triclinic Hf2NbV5S12 (P1, no. 1) by DFT (PBEsol) -> bulk modulus K 61 GPa
tetragonal Zr3MoRu2 (P4/mmm, no. 123) by DFT (PBEsol) -> bulk modulus K 187 GPa
rhombohedral KBiSSe (R3m, no. 160) by PET-MAD-S 1.6 (machine-learned potential) -> bulk modulus K 36 GPa
rhombohedral Ni5Pb (R32, no. 155) by DFT (PBEsol) -> bulk modulus K 185 GPa
Al3PAs2 (I-4m2) by PET-OMat-S (machine-learned potential) -> bulk modulus K 72 GPa
tetragonal Ir3Ga2Al (P4/mmm, no. 123) by r2SCAN meta-GGA -> bulk modulus K 247 GPa
monoclinic LuScTa2O8 (P2, no. 3) by DFT-LDA -> bulk modulus K 152 GPa
tetragonal ordered Rb0.5Na0.5MgP (P4mm, no. 99) by BEEF-vdW -> bulk modulus K 27 GPa
YZrIn (P63/mmc) by DFT (PBEsol) -> bulk modulus K 79 GPa
monoclinic Ga2Te2S (Cc, no. 9) by DFT (PBEsol) -> bulk modulus K 24 GPa
Ba2Al2Se5 (P-3m1) by rVV10 -> bulk modulus K 40 GPa
rhombohedral LaZnAsN (R3m, no. 160) by DFT (PBEsol) -> bulk modulus K 79 GPa